Computed values

Formula  Symmetry  Case  Method  Remark  Surface energy [J/m2]
MgPd<sub>2</sub>  Pnma  (010) facet, 8.2 Å thick  HISS  doubtful: it includes the strain energy of another functional's geometry  1.31